Computed values

Within DFT-r2SCAN, interstitial Br in Ni2Si (Pnma) (most stable site, Br takes a site of Si and pushes that atom out, Br next to 9 Ni and 1 Si, host Si/Ni displaced off the lattice sites) is found to have a shortest bromine-nickel distance of 2.29 angstrom, a shortest bromine-silicon distance of 2.65 angstrom, a d(Br–V_Si) with the vacancy at the nearest ideal Si site of 0.33 angstrom and a Br displacement from the center of the nearest Ni vacancy of 2.8 angstrom.